{"formula": "zinc chromium fluoride (ZnCrF6)", "sg": "R-3, rhombohedral", "xc": "GGA-PBEsol", "theoretical density [g/cm³]": 3.96, "electronic DOS g(E_F) [per eV per atom]": 1.25}